Simulation summary

Experimentally, PbS (Fm-3m) has a shear modulus of 33 GPa (cubic, polycrystal, 293 K), a Young's modulus of 70.2 GPa (300 K, from measured sound speeds, ultrasonic pulse-echo), a C11 of 127 GPa (rock salt, 300 K), a C12 of 29.8 GPa (cubic), a C44 of 24.8 GPa (galena, single crystal, 298 K) and a Poisson's ratio of 0.27 (cubic, polycrystal, 293 K). According to DFT (LDA), galena (PbS) (space group Fm-3m, #225) has a Voigt–Reuss–Hill shear modulus of 34.58 GPa, a Young's modulus (Voigt–Reuss–Hill average) of 88.09 GPa, a single-crystal elastic constant C11 of 162.3 GPa, a single-crystal elastic constant C12 of 16.10 GPa, a single-crystal elastic constant C44 of 19.85 GPa and a Voigt-Reuss-Hill Poisson ratio ν_VRH of 0.274.
When SrCl2 (Fm-3m) is measured, the formation enthalpy is -828 kJ/mol (standard enthalpy, from Born-Haber cycle data). At the DFT (LDA) level, fluorite-type SrCl2 (space group Fm-3m) shows a heat of formation of -2.73 eV/atom.